First-principles data

1. (101) surface of α-cristobalite SiO2 with 4.9 Q³ silanols/nm², band of the umbrella of CH3 bonded to Si (one mode per cell) at the reacting site after the step O-H* + SiMe2(NMe2)2 → O-SiMe(NMe2)2* + CH4, 1.6 nm² per periodic cell: r2SCAN+rVV10 (remark: not checked against measurements; the product may have lower forms) out-of-plane IR intensity per cell 6.0 km/mol
2. (2×1) reconstruction of clean Si(001), band of the twist of SiH2 bonded to C and Ge (mixed with the rock of CH3 bonded to Si; one mode per cell) at the reacting site after the step SiH3CH3(g) → SiH2CH3* + H* (at the two atoms of one dimer (bare Si and bare Ge)), 2.4 nm² per periodic cell: r2SCAN+rVV10 (remark: not checked against measurements; this method's intensities are noisy on Si and Ge, and weak ones by twofold or more; the product may have lower forms) out-of-plane IR intensity per cell 0.0 km/mol
3. β-Si3N4(0001) covered with NH2 (6.0 nm⁻²) and NH (6.0 nm⁻²), band of the antisymmetric N-H stretch of weakly hydrogen-bonded NH2 bonded to Si (one mode per cell) at the reacting site after the step N-H* + SiMe3Cl → N-SiMe2Cl* + CH4, 1.5 nm² per periodic cell: PBEsol (remark: not checked against measurements; the product may have lower forms) out-of-plane IR intensity per cell 31 km/mol